crystal & space group & case & theory & result \\
\hline
InCa5 & #123 & neutral V_{Ca} (site 2 of 3), 24-atom cell & DFT-PBEsol & density of states within about 0.4 eV of the Fermi level 1.017 states/eV per atom \\
Ni5Mn2Cr & #139 & - & MEAM (force field) & shear modulus (Hill average) 65.34 GPa; Young's modulus (Hill average) 174.4 GPa; elastic constant C11 280.5 GPa; elastic constant C12 102.7 GPa; elastic constant C13 145.6 GPa; elastic constant C33 232.9 GPa \\